Calculated properties

one S atom on free-standing graphene with a single C vacancy whose 3 rim atoms are replaced by N by transition-state theory on RPBE-D3(0) on r2SCAN+rVV10 geometries (remark: not checked against measurements; bonds of the sheet break open; the atom probably desorbs more easily than it passes; rough, by a factor of ten or more; no tunnelling) → decadic logarithm of the rate coefficient in s⁻¹ for surmounting the through-sheet barrier from the landing site at 25 °C -37.3, decadic logarithm of the rate coefficient in s⁻¹ for surmounting the through-sheet barrier from the landing site at 400 °C -9.4